{"compound": "FeRu3Al4", "space_group": "No. 123", "system": "cell parameters taken from FeNi3Al4", "method": "r2SCAN", "lowest ω_opt(Γ) (< 0 if imaginary) [cm⁻¹]": 120.1}
{"compound": "Sr3Sn2O7", "space_group": "No. 65", "method": "PBEsol", "lowest ω_opt(Γ) (< 0 if imaginary) [cm⁻¹]": -54.06, "average electronic part of the relative permittivity": 4.208, "directionally averaged long-wavelength refractive index": 2.051}
{"compound": "CdHg3S3Te", "space_group": "No. 31", "method": "r2SCAN", "lowest ω_opt(Γ) (< 0 if imaginary) [cm⁻¹]": 17.19}
{"compound": "Hg5Zn2S7", "space_group": "No. 119", "method": "r2SCAN", "lowest ω_opt(Γ) (< 0 if imaginary) [cm⁻¹]": 13.00, "direction-averaged lattice contribution to the thermal conductivity at room temperature [W/mK]": 0.835, "in-plane (⊥ c) lattice thermal conductivity at room temperature [W/mK]": 0.995, "isotopically pure lattice thermal conductivity κ_pure at room temperature, averaged over x, y and z [W/mK]": 0.844}
{"compound": "Ba3Bi2Se6", "space_group": "No. 166", "system": "cell parameters taken from Sr3Bi2Se6", "method": "rVV10", "lowest ω_opt(Γ) (< 0 if imaginary) [cm⁻¹]": 31.30}
{"compound": "NbOsP", "space_group": "F-43m", "method": "PBEsol", "lowest ω_opt(Γ) (< 0 if imaginary) [cm⁻¹]": 236.9}
{"compound": "Zn3V2O8", "space_group": "P-1", "method": "CHGNet 0.3.0 (machine-learned potential)", "lowest ω_opt(Γ) (< 0 if imaginary) [cm⁻¹]": 37.63}
{"compound": "SnGe", "space_group": "C2/m", "method": "PBEsol", "lowest ω_opt(Γ) (< 0 if imaginary) [cm⁻¹]": 40.09}
{"compound": "Y3Rh2Ag", "space_group": "No. 123", "system": "(001) biaxial strain, ε∥ = +1.5%, ε⊥ = 0", "method": "r2SCAN", "lowest ω_opt(Γ) (< 0 if imaginary) [cm⁻¹]": 51.89}
{"compound": "K2V2Br5Cl", "space_group": "No. 38", "method": "HSE06", "remark": "not the ground state", "lowest ω_opt(Γ) (< 0 if imaginary) [cm⁻¹]": -34.02}
{"compound": "YSc2InN4", "space_group": "P4/mmm", "system": "+1% biaxial strain in the (001) plane", "method": "PBEsol", "lowest ω_opt(Γ) (< 0 if imaginary) [cm⁻¹]": -80.07}
{"compound": "RaTiO3", "space_group": "Pm-3m", "system": "on the lattice of RaHfO3", "method": "PBEsol", "lowest ω_opt(Γ) (< 0 if imaginary) [cm⁻¹]": -408.5, "average electronic part of the relative permittivity": 7.252, "directionally averaged long-wavelength refractive index": 2.693, "Δn (ne − no)": 0.000}
{"compound": "Sc2PbHfO6", "space_group": "R3", "system": "on the lattice of Sc2PbTiO6", "method": "PBEsol", "lowest ω_opt(Γ) (< 0 if imaginary) [cm⁻¹]": 89.75, "average electronic part of the relative permittivity": 5.505, "directionally averaged long-wavelength refractive index": 2.346, "Δn (ne − no)": -0.053}
{"compound": "Zn2SnSiAs4", "space_group": "No. 121", "system": "1 GPa", "method": "PBEsol", "lowest ω_opt(Γ) (< 0 if imaginary) [cm⁻¹]": 61.67}
{"compound": "In3Ga3Sb4As2", "space_group": "No. 156", "method": "PET-MAD-S 1.6+D3(BJ) (machine-learned potential)", "lowest ω_opt(Γ) (< 0 if imaginary) [cm⁻¹]": 25.32, "direction-averaged lattice contribution to the thermal conductivity at room temperature [W/mK]": 9.222, "in-plane (⊥ c) lattice thermal conductivity at room temperature [W/mK]": 10.26, "phonon thermal conductivity along the c-axis at room temperature [W/mK]": 7.151, "isotopically pure lattice thermal conductivity κ_pure at room temperature, averaged over x, y and z [W/mK]": 9.303}
{"compound": "Mn2W", "space_group": "C2/m", "method": "PBEsol", "lowest ω_opt(Γ) (< 0 if imaginary) [cm⁻¹]": 118.5}
{"compound": "Y3GaO6", "space_group": "No. 36", "system": "8 GPa", "method": "SevenNet-l3i5 (machine-learned potential)", "lowest ω_opt(Γ) (< 0 if imaginary) [cm⁻¹]": 90.57}
{"compound": "Mg2SnS3O", "space_group": "No. 8", "method": "HSE06", "lowest ω_opt(Γ) (< 0 if imaginary) [cm⁻¹]": 84.97}
{"compound": "TiAuGa", "space_group": "F-43m", "method": "LDA", "lowest ω_opt(Γ) (< 0 if imaginary) [cm⁻¹]": 191.4}
{"compound": "Mg2LaAs2", "space_group": "P-3m1", "method": "AM05", "lowest ω_opt(Γ) (< 0 if imaginary) [cm⁻¹]": 118.0}
{"compound": "Cu2HgSnSe3Te", "space_group": "No. 8", "system": "(010) in-plane biaxial strain of -1%", "method": "PET-OMAD-S (machine-learned potential)", "lowest ω_opt(Γ) (< 0 if imaginary) [cm⁻¹]": 30.69}
{"compound": "Y2MgAl", "space_group": "No. 123", "method": "PBEsol", "lowest ω_opt(Γ) (< 0 if imaginary) [cm⁻¹]": 112.6, "phonon-limited in-plane resistivity ρab at room temperature [μΩ·cm]": 45.39, "c-axis ρe-ph at room temperature [μΩ·cm]": 39.91, "EPC constant λ": 0.294, "electron mean free path at room temperature [nm]": 6.087}
{"compound": "IrPtAl4", "space_group": "No. 12", "method": "MACE-MPA-0 (machine-learned potential)", "lowest ω_opt(Γ) (< 0 if imaginary) [cm⁻¹]": 26.52}
{"compound": "Nb4C2SnS", "space_group": "No. 187", "method": "PET-OMat-S (machine-learned potential)", "lowest ω_opt(Γ) (< 0 if imaginary) [cm⁻¹]": 81.24}